First-principles data

With rev-vdW-DF2//r2SCAN+rVV10, we obtain for the etch step (*O)2SiF2 + NH3(g) → (*O)SiF2(NH2) + *OH (NH3 breaking the Si-O back bond; once the site has reacted with 1 HF) on amorphous SiO2 with 4.1 OH per nm² (at the Si that starts bonded to F at 1.57, F at 1.58, O at 1.59 and O at 1.61 Å, whose 1.59 Å bond breaks, 1.45 nm² cell) (remark: not checked against measurements; one patch of a glass that a learned potential made; one site of one small amorphous model; the surface is metastable, as it has a lower form) an energy of adsorption before reaction (negative = favourable) of -0.79 eV.
Calculations on the reaction GeCl4(g) + H* → GeCl3* + HCl(g) (exchange with a surface group; the two bonds swap partners) at a surface Si atom on H-Si(110) surface (1.25 nm² cell) with HSE06-D3(BJ)//r2SCAN+rVV10 with a CCSD(T) cluster correction (remark: not checked against measurements) yield a pre-reaction adsorption energy (negative = energetically favorable) of -0.40 eV, a reaction energy from separated reactants to separated products of -0.08 eV, an energy change on going from infinitely separated reactants to surface-bound products, before any desorb of -0.30 eV and an energy required to desorb the gaseous product of 0.22 eV.